DFT results

TaMo$_2$SbS$_6$ (space group C2/m) was studied in HSE06 with spin-orbit coupling, where its E$_g$ (HSE06+SOC) equals 0.25 eV and its HSE06 topological band gap equals 0.25 eV.
Pb$_2$GeS$_3$ (space group P2$_1$/m) was studied in r²SCAN+rVV10, where its V/N equals 27.6 Å³/atom.